Calculated properties

With DFT-HSE06, we obtain for Ruddlesden-Popper Ba2ZrO4 (space group I4/mmm) (+6.75% shear strain between [110] and [001]) (remark: doubtful: two programs disagree under PBEsol) a shortest Ba–neighbor distance in the first coordination shell of 2.629 angstrom.